Calculated properties

[RPBE] Ir/Rh(111) at −1% strain: d-band center ε_d = -2.21 eV, lowest energy of exchange with the subsurface layer = -0.07 eV, residual of OH from the linear scaling relationship (LSR) = 0.15 eV
[r2SCAN meta-GGA] Nb3Os2CuSn3 (space group Cc): modulus of elasticity in shear = 71 GPa, Young's modulus = 185 GPa
[GGA-PBE] Th4CN3 (space group Pm-3m): heat of formation = -1.24 eV per atom
[r²SCAN+rVV10] LiAgF6 (space group R-3): heat of formation = -1.47 eV per atom
[r2SCAN meta-GGA] Ag2Cu2O3 (space group I4_1/amd): crystallographic density D_x = 7.03 g cm⁻³, decomposition energy (negative if stable) = 8 meV/atom, cohesive energy = 3.66 eV per atom
[r²SCAN+rVV10] ZnGaAsI (space group P-3m1): net magnetization = 0.00 μ_B/atom
[PBEsol] Cu: the Cu(111) surface with 2 C and 2 O added, and 1 Cu removed, structure d9c92c: E − E_start = 1.33 eV
[r²SCAN+rVV10] elpasolite Cs2LiLaCl6: calculated band gap E_g = 5.23 eV
[GGA-PBE] NbRh3 (space group I4/mmm), (112) facet: γ_surf = 2.03 J/m²
[band alignment (HSE06, as a correction to r²SCAN+rVV10)] Tl2PdCl3F (space group Amm2), (120) facet: lower of the HSE06 electron and hole injection barriers from GaAs = -0.48 eV, conduction-band discontinuity ΔE_C with respect to GaAs (HSE06 hybrid functional) = -0.48 eV, HSE06 VBO for holes coming from GaAs = 1.07 eV
[r2SCAN meta-GGA] Pd13Tl3 (space group P4/mmm): crystallographic density D_x = 12.85 g cm⁻³, decomposition energy (negative if stable) = 18 meV/atom, cohesive energy = 3.89 eV per atom, density of states at the Fermi energy = 0.86 per eV per atom
[evGW0] LiMgAlO3 (space group C2/m): calculated band gap E_g = 9.69 eV